At the DFT (PBEsol) level, WRu3N4 (P-3m1) (on the lattice of WMo3N4) shows a D(E) averaged from about 0.2 eV below to about 0.2 eV above EF of 0.903 states/eV per atom.